{"formula": "AlCoY2O6", "sg": "No. 14", "xc": "r2SCAN+U", "formation energy [eV/atom]": -3.16}
{"formula": "RhPt5Se12", "sg": "No. 12", "xc": "r2SCAN+rVV10", "formation energy [eV/atom]": -0.44}
{"formula": "La3SbTe2", "sg": "No. 164", "xc": "r2SCAN+rVV10", "formation energy [eV/atom]": -1.76}
{"formula": "Fe9Hf2La", "sg": "No. 166", "xc": "DFT-r2SCAN", "formation energy [eV/atom]": -0.07}